First-principles data

Crystal & Space group & Method & Spin-orbit-induced spin splitting in the valence band [meV] & Linear-in-k valence-band spin-splitting parameter [eV Å] & SOC-induced conduction-band spin splitting [meV] & Spin-splitting parameter α of the conduction band [eV Å] \\
\hline
MgGe2O5 & C2/c & r2SCAN with spin–orbit coupling & 0.00 & 0.00 & 0.00 & 0.00 \\
AlTaO4 & Cmmm & r2SCAN with spin–orbit coupling & 0.00 & 0.00 & 0.00 & 0.00 \\
C26H40FeN2O2 & P-1, triclinic & r2SCAN with spin–orbit coupling & 0.00 & 0.00 & 0.00 & 0.00 \\
K4TlI5 & I4/m, tetragonal & r2SCAN with spin–orbit coupling & 0.00 & 0.00 & 0.00 & 0.00 \\